TiSi2 (space group Cmcm), Pt diffusion by exchange with a vacancy, Ti-site substitution plus Ti vacancy, a < c < b cell convention by r2SCAN → Bader charge of Pt (at the transition state) -1.94 e, magnetic moment of Pt (at the transition state) 0 μB, relaxation volume (at the transition state) 10.2 Å³, shortest Pt-Si distance (at the transition state) 2.32 Å, shortest Pt-Ti distance (at the transition state) 2.90 Å
zinc-blende CdTe (space group F-43m), Mo on Cd's site by r2SCAN+rVV10 with HSE06 band edges (remark: such peaks were too low in GaN) → emission peak if radiative (electron capture at charge +2) 0.76 eV
tin adatom on molybdenum (211) by RPBE (remark: the same calculation in r2SCAN+rVV10 missed its lab check on barriers) → hopping diffusion barrier in the easiest direction 0.326 eV, hopping diffusion barrier in the second easiest direction 1.415 eV, barrier for exchange with a surface atom 1.548 eV
amorphous multicomponent oxide with In, Ga and Zn cations in a mole ratio of 3:1:1, O atom (bonded to 3 In and 1 Ga; 2.73 Å from the defect) (the lower in shift of 2 such) at an O vacancy (charge +2; the missing O was bonded to 4 In; nearest metals In at 2.2 Å, In at 2.6 Å, In at 2.7 Å, In at 3.1 Å and In at 3.6 Å) by r2SCAN (remark: not checked against measurements; a learned potential made the glass; without the cell's charged background, about 0.2 eV higher per unit of positive charge; with the core hole its sign may differ) → initial-state O 1s binding-energy shift (relative to its element's mean in the defect-free film) 0.74 eV, initial-state O 1s binding-energy shift (relative to the same atom without the defect) 0.30 eV
β-Si3N4 (space group P6_3/m), H–Ge defect pair (H_i–Ge_Si), spin state with total moment 1 μB for defect charge 0 and 0 μB for defect charge -1 by HSE06 (remark: it has rearranged away from the named sites; one charge is never the lowest (negative U)) → mass-weighted displacement ΔQ between the charge states (0/-1) 2.54 amu^½ Å, largest displacement of an atom between the charge states (0/-1) 0.28 Å
Zr (space group P6_3/mmc), Nb at a substitutional site (NbZr) by r2SCAN (remark: not checked against measurements) → solution energy (against bulk Nb) 0.68 eV
amorphous multicomponent oxide with In, Ga and Zn cations in a mole ratio of 1:3:6, O atom (bonded to 2 In and 1 Zn; 3.04 Å from the defect) at an O vacancy with one H 4.0 Å away (charge -1; as H on metal; the missing O was bonded to 2 Ga and 2 Zn; the metals nearest to the vacant site are Ga at 1.3 Å, Zn at 1.8 Å, Zn at 2.0 Å, Zn at 3.1 Å and Ga at 3.6 Å) by HSE06 on r2SCAN geometries (remark: such values missed their lab check; a learned potential made the glass; metals trap two of the electrons, and in HSE06 such forms are almost never as stable as charge +1; includes a lasting rearrangement of the glass) → quadrupole coupling C_Q of ¹⁷O -4.50 MHz
amorphous In-Ga oxide (In:Ga = 1:5), O atom (bonded to 1 In and 2 Ga; 2.38 Å from the defect) at an O vacancy holding one H (charge +1; as H on metal; the missing O was bonded to 4 Ga; nearest metals Ga at 1.9 Å, Ga at 2.1 Å, Ga at 2.5 Å, Ga at 2.7 Å and Ga at 3.0 Å) by LAK on r2SCAN geometries (remark: such values missed their lab check; a learned potential made the glass; the structure isn't a minimum in HSE06; includes a lasting rearrangement of the glass) → quadrupole coupling C_Q of ¹⁷O 3.97 MHz
HBr adsorbed on AlN(0001), with three F for every four top Al atoms, coverage 1.00 per nm², intact by r2SCAN+rVV10 (remark: the slab has an unscreened polarization field; at best metastable, as a reacted form is lower in r2SCAN+rVV10; a bond of the surface opens) → shortest bond from adsorbate Br to surface Al 2.46 Å, shortest hydrogen bond (Br-H···F, from the adsorbate's H to the acceptor) 1.54 Å, largest change in Br-H bond length on adsorption 0.085 Å
SrTiO3–SrZrO3 perovskite superlattice with (001) orientation, alternating 3 and 1 cation planes, zero stress, space group Pc by r2SCAN+rVV10 (remark: not checked against measurements; its symmetry isn't settled) → mean bond length of Sr 2.733 Å, shortest bond of Sr 2.519 Å, effective coordination number of Sr 10.7, largest displacement of Sr from its ideal site 0.19 Å, mean bond length of Ti 1.949 Å, shortest bond of Ti 1.884 Å
initially clean Cu(111) with 1.5 S atoms added per nm², recoil ejection of CuS from the surface, single trajectory, E_recoil = 9.019 eV, whole-group kick of CuS (shared ligands counted) outward along the surface normal, 9 Cu-Cu + 2 S-Cu anchoring bonds, Cu depth 1.60 Å below the highest atom, 0.66 nm² cell at 0 K by r2SCAN molecular dynamics → gain in potential energy (at 118.97 fs) 5.91 eV, gain in potential energy (at 146.37 fs) 5.98 eV, gain in potential energy (at 176.28 fs) 6.42 eV
a parallel bilayer of CdI2-type ZnBr2 on PtSe2 in AbC BcA stacking, sites lettered from the bottom, anions in capitals, strained to a common lattice by rev-vdW-DF2 with spin-orbit coupling (remark: not checked against measurements) → calculated band gap 1.15 eV
antipolar orthorhombic (Pbca) ZrO2 with Se on 1.56% of the anion sites, Zr32O63Se supercell, cell shape and volume relaxed to zero stress by r2SCAN+rVV10 (remark: not checked against measurements) → energy relative to the polar Pca21 phase -15.8 meV per formula unit
gaseous Hf(OMe)4(NCMe), name: (acetonitrile)tetramethoxohafnium by binary-encounter-Bethe (BEB) theory on G0W0 levels//ωB97X-D3(BJ) (remark: not checked against measurements) → peak total electron-impact ionization cross section 32.0 Å², electron energy at the peak of the ionization cross section 80 eV
hexagonal 2H-WSe2 (P63/mmc) with W sites 4.17% occupied by Zr (6.7×10²⁰ dopants/cm³), periodically doped bulk layered solid, neutral dopants, cell held at the pristine r2SCAN+rVV10 size and shape, no spin-orbit interaction by HSE06 on r2SCAN+rVV10 geometries (remark: not checked against measurements; its carriers are neither clearly free nor bound) → shift of the conduction band edge on doping (aligned at the host's cores) 0.049 eV, spectral weight kept by the conduction band edge 96 %, share of the conduction band edge on Zr 0.5 %
amorphous multicomponent oxide with In, Ga and Zn cations in a mole ratio of 1:3:2, O atom (bonded to 1 In and 2 Ga; 2.70 Å from the defect) at an O vacancy (charge 0; the missing O was bonded to 3 Ga; nearest metals Ga at 1.6 Å, Ga at 2.5 Å, Zn at 2.6 Å, Ga at 2.6 Å and Ga at 3.3 Å) by r2SCAN (remark: not checked against measurements; a learned potential made the glass; with the core hole its sign may differ) → initial-state O 1s binding-energy shift (relative to its element's mean in the defect-free film) 0.44 eV, initial-state O 1s binding-energy shift (relative to the same atom without the defect) 0.07 eV